First-principles data

At the r2SCAN+rVV10 level, a surface O atom (bonded to H and Si, and to Hf of the adsorbate; level with the adsorbate-free surface's top heavy atom) beside the adsorbed product of the step Hf-O-H* + LaCp3 → Hf-O-La(C5H5)2* + CpH (earlier: HfCl4 binds at O-H and loses Cl as HCl, then H2O replaces the grafted group's Cl with OH, releasing HCl (three times)) on α-cristobalite SiO2(101) surface with 4.9 single silanol groups per nm² (adsorption density 0.61 nm⁻²) (remark: the product may have lower forms) shows a bond length d(O-H) of 0.97 angstrom, a bond length d(O-Si) of 1.67 angstrom and an O–Hf bond length to the adsorbate of 2.29 angstrom.